{"compound": "WMoGe4", "system": "(110) film, about 9 Å thick", "method": "DFT-HSE06", "work function φ [eV]": 4.32}
{"compound": "Mg2Pd4AuBi(11-20) slab", "space_group": "R-3m, no. 166", "system": "11.3 Å thick layer", "method": "AM05", "work function φ [eV]": 4.11}
{"compound": "Y3Zn2Ga", "system": "slab cut parallel to the (110) plane, approximately 8 Å thick, with Al on the outermost Ga sites", "method": "HSEsol", "work function φ [eV]": 3.79}
{"compound": "NiAs-type TiSe", "space_group": "P63/mmc", "system": "(11-20) surface, 6.7 Å film", "method": "v2-sregTM", "work function φ [eV]": 4.08}
{"compound": "Sc2Se(100) slab", "space_group": "Pnma, no. 62", "system": "7.2 Å thick layer", "method": "DFT-r2SCAN", "work function φ [eV]": 3.46}
{"compound": "Fe3Pt2Pd", "system": "(101) film, about 10 Å thick ({301} on the underlying tetragonal axes)", "method": "DFT-r2SCAN", "work function φ [eV]": 4.53}
{"compound": "Pt2Ni3Sn4(11-20) slab", "space_group": "P3m1, no. 156", "system": "8.3 Å thick layer", "method": "DFT-HSE06", "work function φ [eV]": 4.57}
{"compound": "Zr3Pd2In(110) slab", "space_group": "P4/mmm, no. 123", "system": "6.6 Å thick layer", "method": "DFT-PBEsol", "work function φ [eV]": 3.78}
{"compound": "TiAlNb2C4(010) slab", "space_group": "C2/m, no. 12", "system": "6.2 Å thick layer", "method": "DFT-PBEsol", "work function φ [eV]": 3.99}
{"compound": "Ba2MgAu6Al", "system": "slab cut parallel to the (11-20) plane, with a thickness of about 10 Å, orientation given in the ordered crystal's own axes", "method": "DFT-PBEsol", "work function φ [eV]": 4.04}
{"compound": "Fe8Sn", "space_group": "I4/mmm", "system": "(001) surface, 3.6 Å film", "method": "DFT-r2SCAN", "work function φ [eV]": 4.69}
{"compound": "PdNi4", "system": "slab cut parallel to the (110) plane, roughly 9 Å in thickness, a {100} face of the cubic parent, outermost palladium substituted with iron", "method": "HISS", "remark": "doubtful: the run may have ended in a false, metastable or unconverged electronic or spin state", "work function φ [eV]": 4.06}
{"compound": "TaWReS6", "system": "As substitutional on S (As_S) (next to 1 Re and 2 W) in a sheet, 1 in every 30 substituted", "method": "rev-vdW-DF2", "work function φ [eV]": 5.84}
{"compound": "WSnS4", "space_group": "C2/m, no. 12", "system": "2D form, 1 ML", "method": "rev-vdW-DF2", "remark": "doubtful", "work function φ [eV]": 6.05}
{"compound": "GeSiC", "space_group": "Cm", "system": "(010) surface, 8.3 Å film", "method": "DFT-HSE06", "remark": "doubtful: the cell may not be fully relaxed", "work function φ [eV]": 4.41}
{"compound": "TiGe", "system": "slab cut parallel to the (001) plane, roughly 9 angstroms thick", "method": "DFT-PBEsol", "work function φ [eV]": 3.99}
{"compound": "HfPt2S3Se3", "system": "As substitutional on S (As_S) (site 2 of 3) in a sheet, 1 in every 9 substituted", "method": "r2SCAN+rVV10", "remark": "doubtful", "work function φ [eV]": 5.82}
{"compound": "NbPtSi(001) slab", "space_group": "Pnma, no. 62", "system": "3.7 Å thick layer", "method": "r2SCAN+rVV10", "work function φ [eV]": 4.27}
{"compound": "HfTaS2Se2", "space_group": "P2/m, no. 10", "system": "2D form, N = 2 layers", "method": "DFT (LDA)", "work function φ [eV]": 5.27}
{"compound": "Zr5RuCo4(101) slab", "space_group": "P4/mmm, no. 123", "system": "9.3 Å thick layer", "method": "DFT-r2SCAN", "work function φ [eV]": 3.91}
{"compound": "CaRuAsF(100) slab", "space_group": "P4/nmm, no. 129", "system": "8.1 Å thick layer", "method": "DFT-PBEsol", "work function φ [eV]": 3.86}
{"compound": "Hf2Se3(010) slab", "space_group": "C2/c, no. 15", "system": "22.3 Å thick layer", "method": "v2-sregTM", "work function φ [eV]": 4.03}
{"compound": "V2Sn", "space_group": "I4/mmm", "system": "(101) surface, 15.2 Å film", "method": "HSE12", "work function φ [eV]": 3.45}
{"compound": "LaRu2GeN(100) slab", "space_group": "Cmcm, no. 63", "system": "3.9 Å thick layer", "method": "DFT-PBEsol", "work function φ [eV]": 3.89}
{"compound": "Co3Ni(11-20) slab", "space_group": "R-3m, no. 166", "system": "4.9 Å thick layer", "method": "vdW-DF-C09", "work function φ [eV]": 4.27}
{"compound": "ZrTiSi4", "space_group": "Pmma", "system": "(110) surface, 7.6 Å film", "method": "DFT (LDA)", "work function φ [eV]": 4.44}
{"compound": "CaRh2GeP(100) slab", "space_group": "I4mm, no. 107", "system": "8.0 Å thick layer", "method": "DFT-r2SCAN", "work function φ [eV]": 4.01}
{"compound": "VMo2(001) slab", "space_group": "C2/m, no. 12", "system": "13.1 Å thick layer", "method": "DFT-PBEsol", "work function φ [eV]": 4.65}
{"compound": "Ti8ZnSb2(001) slab", "space_group": "C2/m, no. 12", "system": "19.1 Å thick layer", "method": "DFT-HSE06", "work function φ [eV]": 3.82}
{"compound": "TiTaSb(001) slab", "space_group": "I4/mmm, no. 139", "system": "21.4 Å thick layer", "method": "DFT-HSE06", "work function φ [eV]": 3.61}
{"compound": "Sc4RhAu2Ag", "space_group": "R-3m", "system": "(11-20) surface, 11.8 Å film", "method": "DFT-PBEsol", "work function φ [eV]": 3.61}
{"compound": "Pd4Au3Al(100) slab", "space_group": "I4/mmm, no. 139", "system": "4.1 Å thick layer", "method": "DFT-r2SCAN", "work function φ [eV]": 5.14}